Compound, Case, Functional, Remark, Result
Si(111):H with one H per top Si, "etch step (*Si)SiH2(OH) + HF(g) → *SiH + SiH2F(OH)(g) (HF breaking the last Si-Si back bond), 1.15 nm^2 surface supercell", transition-state theory on ωB97M-V//r²SCAN+rVV10, r2SCAN+rVV10 missed its lab check on barriers, "lg(r/s⁻¹) per free surface site at 25 °C, starting from the gas at a pressure of 1 Torr -18.2; lg(r/s⁻¹) per free surface site at 250 °C, starting from the gas at a pressure of 1 Torr -9.4; lg(r/s⁻¹) per free surface site at 600 °C, starting from the gas at a pressure of 1 Torr -4.6; log10 of the first-order rate constant in s⁻¹ for reaction of the adsorbed reactant at 25 °C -14.5; log10 of the first-order rate constant in s⁻¹ for reaction of the adsorbed reactant at 250 °C -3.2; log10 of the first-order rate constant in s⁻¹ for reaction of the adsorbed reactant at 600 °C 2.9"
hydroxylated (101) surface of α-cristobalite SiO2 with 4.9 single silanol groups nm⁻², "etch step (*O)SiF3 + HF(g) → *OH + SiF4(g) (HF breaking the last Si-O back bond, with a neighbouring group of the surface as the proton's relay; once the site has reacted with 2 HF), 1.63 nm^2 surface supercell", transition-state theory on ωB97M-V//r²SCAN+rVV10 with a CCSD(T) cluster correction, r2SCAN+rVV10 missed its lab check on barriers, "lg(r/s⁻¹) per free surface site at 25 °C, starting from the gas at a pressure of 1 Torr -21.5; lg(r/s⁻¹) per free surface site at 250 °C, starting from the gas at a pressure of 1 Torr -12.1; lg(r/s⁻¹) per free surface site at 600 °C, starting from the gas at a pressure of 1 Torr -7.1; log10 of the first-order rate constant in s⁻¹ for reaction of the adsorbed reactant at 25 °C -21.3; log10 of the first-order rate constant in s⁻¹ for reaction of the adsorbed reactant at 250 °C -7.8; log10 of the first-order rate constant in s⁻¹ for reaction of the adsorbed reactant at 600 °C -0.6"
Cl-passivated Si(001)-(2×1), "reaction SiCl2(g) + Cl* → SiCl3* (insertion in a surface bond) at a surface Ge atom next to Ge, periodic surface cell, 2.36 nm²", transition-state theory on ωB97M-V//r²SCAN+rVV10, not checked against measurements, "log rate (base 10, s⁻¹ per free site) with the gas at 1 Torr as the initial state, at 400 °C 0.3; log rate (base 10, s⁻¹ per free site) with the gas at 1 Torr as the initial state, at 600 °C 0.6; log rate (base 10, s⁻¹ per free site) with the gas at 1 Torr as the initial state, at 800 °C 0.8; log rate (base 10, s⁻¹ per free site) with the gas at 1 Torr as the initial state, at 1000 °C 1.0; log₁₀ of the first-order rate constant for reaction from the adsorbed state, in s⁻¹, at 400 °C 8.9; log₁₀ of the first-order rate constant for reaction from the adsorbed state, in s⁻¹, at 600 °C 9.6"